First-principles data

| Crystal | Space group | System | Functional | Result |
|---|---|---|---|---|
| WNb2Mo4 | R3m | - | r2SCAN meta-GGA | volume 16.8 Å³ per atom |
| MnRhCl6 | C2 | spins 120° spiral | DFT-LDA | largest spin moment on one atom 3.640 μB; energy relative to the parallel start 3.139 meV per Mn atom |